First-principles data

Al2Ga2P3As [P3m1] by SCAN+rVV10 => mean atomic volume 20.8 Å3/atom
MgCu4Zn [F-43m, no. 216] by r2SCAN meta-GGA => mean atomic volume 13.4 Å3/atom